Simulation summary

With r2SCAN0, we obtain for CsCl-type RuZr a net moment of 0.00 μB per atom.
With DFT-HSE06, we obtain for EuBa$_{2}$SbO$_{6}$ (Fm$\bar{3}$m) (remark: in its own antiferromagnetic order) a net moment of 0.00 μB per atom.
Calculations on Ni2ZrAl (Fm-3m) with r2SCAN0 yield a net moment of 0.32 μB per atom.
Measurements on SnMnCo2 (Fm-3m) find a saturation moment per atom of 1.27 μB. Calculations on Heusler SnMnCo$_{2}$ with HSEsol (remark: in its own antiferromagnetic order) yield a net moment of 0.00 μB per atom.